Computed values

With DFT (r2SCAN), we obtain for a chlorine interstitial in yttrium aluminum nitride Y3AlN (Pm-3m) a binding energy of one added Cl atom of 0.37 eV, a volume that one added Cl atom takes up of 16.2 Å³ and a change of the cell's net moment with one Cl atom added of 0.00 μB.

With DFT (r2SCAN), we obtain for the yttrium zirconium silicide YZr15Si16 (Cm) a shear modulus of 94 GPa and a Young's modulus of 233 GPa.

With DFT (r2SCAN), we obtain for intermetallic Sc3Sn (P63/mmc) a magnetic moment of 0.59 μB per atom.

With DFT-PBEsol, we obtain for CrB-type HfAl (Cmcm) a volume of 18.5 Å³ per atom.

With DFT (r2SCAN), we obtain for the (10-10) surface of LaNi6Ge4 (P-6m2) (no spin) a surface energy of 1.53 J/m².

With DFT (r2SCAN), we obtain for the (001) surface of zirconium copper arsenide Zr4Cu3As8 (P-4m2) an adsorption energy of O by r2SCAN of -0.346 eV, an adsorption energy of OOH by r2SCAN of 2.83 eV and an adsorption energy of O less that of OOH by r2SCAN of -3.18 eV.

Calculations on NaNb8O14 (Pbam) with DFT (r2SCAN) (remark: the magnetic order is undecided) yield a magnetic moment of 0.04 μB per atom.

With HSE06 with spin-orbit coupling where it matters, at 300 K, we obtain for BaGa2As2 (P21/c) a density-of-states mass of the holes in HSE06 of 1.50 mₑ.